Computed values

formula, space group, system, method, remark, result
rhombohedral ordered Y2Hf0.5Zr1.5O7, R-3m, +3% biaxial strain in the (0001) plane, PBE0@PBE, -, calculated min. direct gap 5.481 eV
tetragonal Zr2IrNi3Si4, P-4m2, -, LDA, -, electronic density of states near the Fermi level (within about 0.2 eV) 0.406 states/eV per atom
CrPt2Cd, P4/mmm, -2.4% uniaxial strain along [110], MACE-MPA-0 (machine-learned potential), -, strain-induced change in total energy 3.332 meV/atom; tension-positive uniaxial stress -2.741 GPa
tetragonal RbLiCdSe2, I-4m2, -, SevenNet-0 (machine-learned potential), -, G_VRH 7.98 GPa; isotropic Young's modulus in the Voigt–Reuss–Hill (VRH) scheme 20.72 GPa; elastic stiffness coefficient c11 40.29 GPa; elastic stiffness coefficient c12 9.32 GPa; elastic stiffness coefficient c13 8.13 GPa; elastic stiffness coefficient c33 25.84 GPa
hexagonal V2CSb, P63/mmc, "+4.5% biaxial strain in the (0001) plane, other dimensions held", r²SCAN, -, mean nearest-neighbour distance 2.317 Å; minimum distance from V to its nearest neighbors 2.116 Å; distance from vanadium to the furthest atom in its first coordination sphere 2.116 Å
trigonal ScGe2SbTe5, P3m1, -2% biaxial strain in the (0001) plane, rev-vdW-DF2, -, calculated min. direct gap 0.423 eV
Zn5SnS5Se, Pm, -, PET-OMat-S (machine-learned potential), -, formation energy from the elements -0.7 eV atom⁻¹
triclinic TeS, P1, at 1 GPa, r²SCAN, doubtful: it relaxed to a cell whose proportions differ from the given one's by over 8%, volume 29 A^3/atom
Pd2In3, P-3m1, -3% biaxial strain in the (10-10) plane, PBEsol, -, volume 19 A^3/atom
monoclinic V3SnO8, P2, -, PET-OMat-S (machine-learned potential), -, volume 11 A^3/atom
cubic spinel ZnGa2O4, -, +1.6% uniaxial strain along [001], GFN1-xTB (tight binding), -, volume 12 A^3/atom
tetragonal Pt2PdSi2, P4/mbm, -, PET-OMat-S (machine-learned potential), without LO-TO splitting, highest optical phonon frequency at Γ 406 cm^-1
orthorhombic Cu2AlBS4, Aem2, -, SevenNet-0 (machine-learned potential), -, "speed of sound (shear waves, polycrystal) 2.933 km/s; elastic Debye temperature θD 385.3 K"
trigonal Lu3PBi2, P-3m1, -2.25% biaxial strain in the (0001) plane, HSE06, -, calculated energy gap 0.0 eV
La2Cr2CSi2, I4/mmm, at 2 GPa, BLYP, -, electronic density of states near the Fermi level (within about 0.2 eV) 0.845 states/eV per atom
monoclinic ordered Sc0.5Al0.25Ga0.25N, Pm, -, PBEsol, -, effective mass of electrons 0.33 m_e